Simulation summary

WC run on LaZnAl in Imm2, (100) surface, 4.6 Å film finished: work function = 3.00 eV
hybrid DFT (HSE06) run on tetragonal Pt2Ni3 in No. 139, (101) surface, thickness t = 10.6 Å finished: work function = 4.69 eV
hybrid DFT (HSE06) run on Sc4Ag2CuAl in R-3m, (11-20) surface, 9.5 Å film finished: work function = 3.68 eV
DFT (r2SCAN) run on Zr4PtCu, film with its surfaces parallel to the (100) planes, around 10 angstroms thick, outermost zirconium swapped out for niobium finished: work function = 3.94 eV
hybrid DFT (HSE06) run on trigonal MgSc3In2 in No. 164, (10-10) surface, thickness t = 12.9 Å finished: work function = 3.58 eV
v2-sregTM run on monoclinic W2GeSi3 in No. 11, (001) surface, thickness t = 7.9 Å finished: work function = 4.86 eV
DFT (r2SCAN) run on CrCo5, (100) film, about 7 Å thick ({110} on the underlying cubic axes), with Fe for the outermost Co (remark: doubtful) finished: work function = 3.96 eV
DFT (PBEsol) run on tetragonal Hf4NbN4 in No. 87, (001) surface, thickness t = 6.8 Å finished: work function = 3.04 eV
hybrid DFT (HSE06) run on orthorhombic Ta2MoN3 in No. 26, (010) surface, thickness t = 8.9 Å finished: work function = 4.84 eV
BEEF-vdW run on rhombohedral SrNiCu2Ga4 in No. 166, (10-10) surface, thickness t = 3.6 Å finished: work function = 4.11 eV
BEEF-vdW run on tetragonal PtAu4 in No. 87, (101) surface, thickness t = 10.3 Å finished: work function = 5.38 eV
HISS run on Y5AuTe4, (001) film, about 9 Å thick (on the ordered crystal's own axes), with Gd for the outermost Y (remark: doubtful: this k-mesh is coarse for a metal) finished: work function = 2.90 eV
DFT (r2SCAN) run on orthorhombic YB2C in No. 55, (010) surface, thickness t = 10.2 Å finished: work function = 3.21 eV
DFT-LDA run on tetragonal Ag3Te2 in No. 113, (101) surface, thickness t = 8.3 Å finished: work function = 5.37 eV
r2SCAN+SOC run on cubic Pd2Si in No. 225, (311) surface, thickness t = 11.9 Å finished: work function = 4.52 eV; vs measured: Pd2Si (P-62m): work function 5.1 eV
DFT (PBEsol) run on orthorhombic NbWMo4 in No. 35, (100) surface, thickness t = 4.7 Å finished: work function = 4.07 eV